DFT results

C$_{15}$H$_{14}$N$_{2}$O$_{2}$ [Pc]; r2SCAN+rVV10; formation energy per atom -0.1 eV atom⁻¹
Hf3Co2Cu [P4/mmm]; r2SCAN meta-GGA; formation energy per atom -0.3 eV atom⁻¹
CsHg$_{3}$F$_{9}$ [P6/mmm]; r2SCAN meta-GGA; formation energy per atom -1.6 eV atom⁻¹
Ba$_{3}$SrIn [Pmma]; r2SCAN meta-GGA; formation energy per atom -0.3 eV atom⁻¹
Tl2CaFeF6 [I4/mmm]; r2SCAN+U; formation energy per atom -2.8 eV atom⁻¹
YCo4Al [F-43m]; r2SCAN meta-GGA; formation energy per atom -0.1 eV atom⁻¹
Zr$_{4}$NbNi$_{4}$P$_{4}$ [I4/m]; r2SCAN meta-GGA; formation energy per atom -1.1 eV atom⁻¹
RbUBr6 [R-3]; r2SCAN+rVV10; formation energy per atom -1.6 eV atom⁻¹